Compound & Symmetry & Case & Method & Surface energy [J/m2] \\
\hline
Mg$_{3}$Au$_{6}$In & P2$_{1}$/m, No. 11 & (001)-oriented surface & DFT-r2SCAN & 0.75 \\
CdSc$_{2}$Se$_{4}$ & Fd$\bar{3}$m, No. 227 & (311)-oriented surface & DFT-r2SCAN & 0.61 \\
HfZr$_{4}$N & P6$_{3}$/mmc, No. 194 & (10$\bar{1}$0)-oriented surface & DFT-r2SCAN & 1.85 \\
ZrNi$_{2}$Si$_{2}$ & I4/mmm, No. 139 & (103)-oriented surface, without spin polarization & DFT-r2SCAN & 1.81 \\
Zr8C2N3 & C2/m & (001) surface & DFT-r2SCAN & 2.21 \\
Gd$_{8}$CoAl$_{7}$O$_{24}$ & P$\bar{1}$, No. 2 & (1$\bar{1}$0)-oriented surface & DFT-r2SCAN & 1.70 \\
TlSc$_{4}$Se$_{3}$ & P6$_{3}$/mmc, No. 194 & (10$\bar{1}$1)-oriented surface & DFT-r2SCAN & 0.80 \\
ordered MgSe$_{0.75}$S$_{0.25}$ & R3m, No. 160 & (11$\bar{2}$3)-oriented surface & r²SCAN+rVV10 & 0.81 \\
LiNi$_{5}$Si$_{3}$ & P6$_{3}$/mcm, No. 193 & (10$\bar{1}$2)-oriented surface, without spin polarization & DFT-r2SCAN & 1.52 \\
ScAuGe & P63mc & (10-13) surface & r²SCAN+rVV10 & 1.53 \\
Ni$_{3}$CdN & Pm$\bar{3}$m, No. 221 & (100)-oriented surface, without spin polarization & DFT-r2SCAN & 1.47 \\
TaWB & Cmcm & (150) surface & DFT-r2SCAN & 3.17 \\